Computed values

Formula  System  Method  Result
gaseous Ru(OSi(NH2)3)(EtCp)  -  ωB97X-D3(BJ)  permanent electric dipole moment (μ) 2.64 D
gaseous NMe  name: methylnitrogen  ωB97M-V without VV10//ωB97X-D3(BJ)  magnitude of the dipole moment 2.18 D